DFT results

* Cd₂Hg₄ZnTe₇ (space group Cm), Sb_Te defect (site 4 of 7), substituted fraction x = 1/21: HSE06 substitution energy 1.93 eV
* CaNb₆Sn₆ (space group P6/mmm), Bi_Sn defect (site 2 of 3), substituted fraction x = 1/18: MACE-MPA-0 (machine-learned potential) substitution energy 0.70 eV
* Ba₅InSi₂ (space group Fmmm), Cd_In defect, substituted fraction x = 1/4: r2SCAN substitution energy 0.68 eV
* RuIrCo (space group I4mm), In_Ru defect, substituted fraction x = 1/9: r²SCAN+rVV10 substitution energy 0.29 eV
* NaInGe (space group F4̄3m), Mg_Na defect, substituted fraction x = 1/8: r2SCAN (remark: doubtful) substitution energy 0.45 eV
* LaIr2CoAl4 (space group R-3m), Ru substituting for Ir, 1 in 8: HSE06 substitution energy 0.96 eV
* SrAuSbSe₃ (space group P2₁/m), Na_Sr defect, substituted fraction x = 1/4: PBEsol substitution energy 2.37 eV
* CdHg₃Zn₂S₆ (space group P3m1), Au_Zn defect (site 2 of 2), substituted fraction x = 1/6: PET-OMAD-S (machine-learned potential) substitution energy 2.23 eV
* In₃Au₃PdSn₂ (space group P3m1), As_Sn defect (10-fold site), substituted fraction x = 1/8: HSE06 substitution energy 0.62 eV
* Mg₂Ge (dimagnesium germanide) (space group P31m), Pb_Mg defect (4-fold site), substituted fraction x = 1/18: PET-OMat-S (machine-learned potential) substitution energy 1.27 eV
* δ-AuSn, Pt_Au defect, substituted fraction x = 1/16: SG4 (remark: doubtful: it includes the strain energy of another functional's geometry) substitution energy -0.69 eV
* AgInSe2 (space group R-3m), Pb substituting for Ag, 1 in 7: MS-B86bl (remark: doubtful: it includes the strain energy of another functional's geometry) substitution energy -0.93 eV
* SrPdPt₂O₆ (space group Cmmm), Cu_Pd defect, substituted fraction x = 1/4: HSE06 (remark: doubtful: it includes the strain energy of another functional's geometry) substitution energy 0.02 eV
* Ga₃Al₃PSb₅ (space group Pmm2), Te_Sb defect (site 4 of 5), substituted fraction x = 1/10: LDA (remark: doubtful: it includes the strain energy of another functional's geometry) substitution energy 0.22 eV
* Zr3C2O (space group C2/m), F substituting for O, 1 in 6: SevenNet-0 (machine-learned potential) substitution energy 1.09 eV
* Ti2W7 (space group P-3m1), V substituting for W (next to 4 Ti and 10 W), 1 in 28: PBEsol substitution energy 0.24 eV
* Zn₂GeO₄ (zinc orthogermanate) (space group I4₁/amd), In_Ge defect, substituted fraction x = 1/4: HSE06 (remark: doubtful: it includes the strain energy of another functional's geometry) substitution energy 3.20 eV
* hexagonal YGaO₃ (space group P6₃cm), Se_O defect (site 3 of 4), substituted fraction x = 1/18: PBEsol substitution energy 4.36 eV
* In₃GaP₂As₂ (space group R3m), Se_P defect (site 1 of 4), substituted fraction x = 1/12: HSE06 (remark: doubtful: it includes the strain energy of another functional's geometry) substitution energy 0.28 eV
* Ta₃Nb₂C₂N₃ (space group P3m1), Hf_Ta defect (site 1 of 3), substituted fraction x = 1/12: PET-OMat-S (machine-learned potential) substitution energy 0.19 eV
* ZrTiTe₄ (space group P2/m), Sc_Ti defect, substituted fraction x = 1/4: rev-vdW-DF2 substitution energy -0.96 eV
* LaY₃O₆ (space group R3), Hf_La defect, substituted fraction x = 1/4: PBEsol substitution energy 1.86 eV
* In₄AlAs₃Sb₂ (space group R3m), Te_Sb defect (next to 4 In), substituted fraction x = 1/8: r2SCAN substitution energy 0.00 eV
* SrCrNiP₂ (space group I4̄m2), Co_Cr defect, substituted fraction x = 1/5: r2SCAN substitution energy -0.40 eV
* WRh3 (space group P63/mmc), In substituting for Rh, 1 in 18: HSE06 substitution energy 1.05 eV
* wurtz-stannite Ag₂ZnSiS₄, Ga_Si defect, substituted fraction x = 1/4: HSE06 substitution energy 1.16 eV
* Rb₄PtAs₂ (space group R3̄m), P_As defect, substituted fraction x = 1/8: PBEsol substitution energy 0.05 eV
* TiV₃C₂P₂ (space group P3m1), Se_P defect (next to 3 Ti and 3 V), substituted fraction x = 1/8: PBEsol substitution energy 0.46 eV
* pilsenite (Bi₄Te₃), Ti_Bi defect (3-fold site), substituted fraction x = 1/16: HSE06 (remark: doubtful: it includes the strain energy of another functional's geometry) substitution energy 1.20 eV
* MgZn₅S₄Se₂ (space group Cm), Cu_Zn defect (site 4 of 5), substituted fraction x = 1/10: HSE06 (remark: doubtful: it includes the strain energy of another functional's geometry) substitution energy 2.11 eV
* Cu₄ZnAl₃ (space group Pmma), Sn_Al defect (site 1 of 3), substituted fraction x = 1/12: r2SCAN (remark: doubtful) substitution energy 1.60 eV
* Hf3Co2Cu3 (space group P31m), Rh substituting for Co, 1 in 6: r2SCAN substitution energy -0.88 eV